Simulation summary

formula  space group  method  density [g/cm³]  mean distance to the nearest neighbour [Å]  lattice constant a [Å]  lattice constant c [Å]  mean distance from the Pb site to its 6 nearest neighbours [Å]
Cu2 O4 Pb1 Zn1  P-3m1  GGA-PBEsol  6.877  1.888  3.344  11.56  2.321